Calculated properties

V_O defect in a stack of a-Ta2O5 sandwiched between TiN(001) electrodes, with added O at an areal density of 5.2 nm⁻², in a-Ta2O5, 8.6 Å from the outermost atomic plane of the electrode at interface 1, coordinated by 3 Ta, 8.6×10¹³ cm⁻² by r2SCAN (remark: one site in one model; includes a wider rearrangement of the stack; a lone defect's would differ; not checked against measurements) → formation energy at the electrode's Fermi level (against O2 molecules) 4.17 eV, scavenging energy to move this site's O into the electrode (negative if favourable) (on an inner site of the electrode's N, which is pushed towards the interface or into it) 4.34 eV, scavenging energy to move this site's O into the electrode (negative if favourable) (in a vacancy of N that the electrode already has) -0.55 eV, energy to move this site's O to the nearer interface (negative if favourable) 2.68 eV
Sb_6 on clean β-Mo2N(001), unreacted on the surface by RPBE (remark: the same calculation in r2SCAN+rVV10 missed its lab check) → energy of the heaped or upright form less the flat-lying form 1.23 eV
TiO2 glass, reaction Ti-O + H2O → Ti-OH + H-O of one molecule with one Ti-O bond, representative scissile bond of 2.02 Å, attacked Ti center 6-fold coordinated by O, departing O 3-fold by Ti, angled 101° and 138° from that bond by PBE0-D3(BJ) on r²SCAN+rVV10 geometries (remark: not checked against measurements; a learned potential made the glass; other bonds change too; the search is unsure in glasses with a metal) → energy of the molecule beside the bond before it reacts (relative to the free gas and the empty glass) 1.17 eV
interstitial H in amorphous In-Ga-Zn oxide (In:Ga:Zn = 1:3:6), charge -1, with H bonded to Ga at 1.71 Å, Zn at 1.77 Å, and 2.35 Å from the nearest O by r2SCAN (remark: a learned potential made the glass; this method's wavenumbers just missed their lab check) → highest harmonic wavenumber of H 1568 cm-1, Bader charge of H -0.50 e
B-Nb2O5 (C2/c), Zn at an interstitial site by DD-RSH-CAM (remark: a lower state may be missing; this method missed its lab check) → transition level above valence band (+2/+1) 4.31 eV, transition level below conduction band (+2/+1) 0.66 eV
gas-phase reaction AsHMe2 → AsMe2 + H by PBE0-D3(BJ) → bond dissociation enthalpy at 298 K 292.4 kJ/mol, reaction entropy at 298 K and 1 bar 114 J/(mol K)
aq. reaction producing SiH2F(OH) + SiH2(SiH3)2 from HF + SiH(SiH3)2(SiH2OH), in pure water, 1 M undissociated molecules, continuum solvation only by ωB97M-V/SMD//B3LYP-D4 (remark: checked against only a few measurements; the continuum hydrates HF too weakly) → Gibbs energy of reaction at 25 °C -143.5 kJ/mol, electronic energy of reaction -134.8 kJ/mol
clean α-Al2O3(0001) slab, surface O atom (bonded to 5 Al; 2.2 Å below the adsorbate-free surface's top heavy atom; one of 3 alike) beside the adsorbed product of the step SiMe3(NMe2) → SiMe3* + NMe2*, 0.73 nm⁻² coverage by r²SCAN+rVV10 (remark: the product may have lower forms) → shortest bond length O-Al 1.88 Å, longest bond length O-Al 2.19 Å
orthorhombic Ga (Cmcm), r2SCAN-relaxed structure, a < c < b by r2SCAN (remark: the lattice has imaginary phonons at 295 K in one or more functionals) → mean Fermi velocity 16.6 ×10⁵ m/s
beta-N4Si3, substitutional Rh impurity at the Si site, N↑ − N↓ equivalent to 2 μB at q = -1 and 3 μB at q = -2 by HISS (remark: such values missed their lab check) → vertical emission energy if radiative (electron capture at charge -1) 2.15 eV, vertical photoionization energy (electron release from charge -2) 3.94 eV, vertical emission energy if radiative (hole capture at charge -2) 2.69 eV, vertical photoionization energy (hole release from charge -1) 4.48 eV
a shorted capacitor of polar (Pca21) Hf0.5Zr0.5O2 (001) between Mo(110) electrodes, 8 cation planes thick, ordered alloy, bcc Mo strained to fit the film, abrupt single-domain model, polarization counted from cubic fluorite, polarized from bottom to top, with one O vacancy between cation planes 3 and 4 from the bottom, on a site that is threefold in the bulk, one per 79 Å², neutral cell by r²SCAN+rVV10 (remark: not checked against measurements; the defect is spread over several sites) → number of electrons that the defect gives the bottom electrode's own atoms (Bader) 0.37, number of electrons that the defect gives the top electrode's own atoms (Bader) 0.17
scandium and fluorine co-doped monoclinic Hf0.5Zr0.5O2 (P21/c) with cation-site and anion-site dopant fractions of 6.25% and 3.12% respectively, fully relaxed, single Hf15Zr15Sc2O62F2 SQS by r²SCAN+rVV10 (remark: not checked against measurements) → mean optical permittivity 4.66
InGaZnO4 (amorphous, low density, 5.53 g/cm³), H atom (neighbours Ga at 1.68 Å (which has 4 O), In at 2.03 Å (5 O); nearest O at 2.43 and 2.51 Å) at an O vacancy holding one H (charge +1; as H on metal; the missing O was bonded to 3 In and 1 Ga; nearest metals Ga at 1.9 Å, In at 2.3 Å, In at 2.4 Å, In at 2.5 Å and In at 3.0 Å) by r2SCAN (remark: such values missed their lab check, which had only other elements; a learned potential made the glass) → quadrupole coupling C_Q of ²H 0.044 MHz, field-gradient asymmetry η 0.67
2-butyne adsorbed on bare Cu(111), molecular adsorption, coverage 1.14 nm⁻² by rev-vdW-DF2 (remark: the same calculation in r2SCAN+rVV10 missed its lab check) → adsorption energy (negative if bound) -1.26 eV
methyl-terminated amorphous SiO2 with residual OH (2.8 Si-CH3 and 1.4 OH per nm²), a model of SiOCH, reaction [C4H11O3Si]* + Ru(tmm)(CO)3 → [C4H11O3Si]Ru(tmm)(CO)2* + CO (Ru(tmm)(CO)3 = tricarbonyl(trimethylenemethane)ruthenium) at a full inhibitor layer of butyltrihydroxysilane (bound by Si(nBu)(OH)3 → SiC4H11O3* + H*; 2.8 per nm²), 1.45 nm² supercell, gas pressure 10 Pa by transition-state theory on optB88-vdW//r²SCAN+rVV10 (remark: not checked against measurements; an unconfirmed saddle; one patch of a glass that a learned potential made; the slab may have a lower form; with estimated vibrations) → log10 of the net rate per site in s⁻¹, ignoring competing reactions (150 °C) -13.4, log10 of the net rate per site in s⁻¹, ignoring competing reactions (250 °C) -11.0, log10 of the net rate per site in s⁻¹, ignoring competing reactions (350 °C) -9.3
CCN* → C2* + N* on Co/Si-terminated CoSi(100) by r²SCAN+rVV10//rev-vdW-DF2 (remark: not checked against measurements; the energy of spin polarization is rev-vdW-DF2's; the slab's lower magnetic state isn't used) → reaction energy (each species adsorbed separately) 0.32 eV
F interstitial at the (113) twin boundary of C54-type TiSi2, one solute atom per 0.72 nm², Miller indices for the setting with short a, intermediate b and long c by r2SCAN (remark: not checked against measurements; the fracture surfaces are metastable) → Rice-Wang change in the work of separation per solute atom (negative if embrittling) (solute left where the cleavage finds it) -1.71 eV, change in the work of separation per area (solute left where the cleavage finds it) -0.38 J/m², free-surface segregation energy from an interstitial site in bulk TiSi2 (negative if bound) (solute left where the cleavage finds it) -4.28 eV
aqueous Ti-O scission with the HF/H3O⁺ pair as the etchant (Ti(OH)2F-OTi(OH)3 cluster for TiO2), explicit solvation by 3 extra waters, 1 molar etchant in preassociated form, bond from metal to entering group formed first by r²SCAN-D4/SMD//B3LYP-D4 (remark: this method missed its lab check; the vibrations don't confirm a saddle; includes the metal's uptake of water; the metal may hold too few waters; forms with a further bridge, which can be much lower, were left out) → Gibbs energy of the first transition state relative to the separated reactants (Ti-F forms and 2 H transfers, 25 °C) 25.1 kJ/mol
polar orthorhombic (Pca21) Hf0.5Zr0.5O2 with Ba on 3.12% of the cation sites and compensating vacancies on 1.56% of the O sites, (111) film at -3% biaxial strain, one quasi-random Zr16Hf15BaO63 cell, single domain, axis 1 the long one and 3 along the polarization as counted from fluorite by PBEsol (remark: not checked against measurements) → elastic constant C44 85 GPa, elastic constant C55 91 GPa, elastic constant C66 122 GPa
amorphous In-Ga-Zn oxide (In:Ga:Zn = 2:3:1), H atom (neighbours Ga at 1.59 Å (which has 3 O), In at 2.16 Å (5 O); nearest O at 2.45 and 2.60 Å) at interstitial H (charge -1; as H on metal; nearest metals Ga at 1.6 Å, In at 2.2 Å, Ga at 3.0 Å, Zn at 3.0 Å and Ga at 3.3 Å) by r2SCAN (remark: such values missed their lab check, which had only other elements; a learned potential made the glass; usually not the lowest form at this charge; includes a lasting rearrangement of the glass) → quadrupole coupling C_Q of ²H 0.081 MHz, field-gradient asymmetry η 0.08
bare Ru(0001), MoOF4 adsorbed, 1.01 nm² cell, gas at 10 Pa by transition-state theory on optB88-vdW//r²SCAN+rVV10 (remark: not checked against measurements; the adsorbed molecule has a nearly broken bond) → log10 of the equilibrium fractional coverage by the intact molecule, ignoring reactions (250 °C) 0.0
Ga2O3 in the amorphous phase, interstitial H (charge 0; as unbonded H; nearest metals Ga at 2.4 Å, Ga at 2.4 Å, Ga at 2.5 Å, Ga at 2.7 Å and Ga at 3.0 Å) by r2SCAN (remark: not checked against measurements; a learned potential made the glass; this form is never the stable one in HSE06) → standard deviation of the whole ESR pattern from In, Ga and H hyperfine splittings 23.7 mT, standard deviation of the whole ESR pattern from In, Ga and H hyperfine splittings (without the nucleus that adds most) 3.7 mT, participation ratio of the spin (as a share of a cell of about 180 atoms) 0.017
tetragonal (P42/nmc) Hf0.5Zr0.5O2 with Y on 6.25% of the cation sites and compensating vacancies on 1.56% of the O sites, clamped to the polar phase's (111) plane at -1% biaxial strain, in its own lowest orientation, one quasi-random Hf15Zr15Y2O63 cell by r²SCAN+rVV10 → effective coordination number of Y 7.6, mean bond length of Y 2.310 Å, effective coordination number of Hf 6.6, mean bond length of Hf 2.131 Å, effective coordination number of Zr 6.8, mean bond length of Zr 2.154 Å
the aqueous reaction H2O + Zr(OH)3(NHZrF3) → Zr(OH)3(NH2) + ZrF3(OH), undissociated molecules at 1 mol/L in pure water, no explicit solvent by LC-ωPBE-D3(BJ)/SMD//B3LYP-D4 (remark: checked against only a few measurements) → Gibbs energy of reaction at 25 °C -67.5 kJ/mol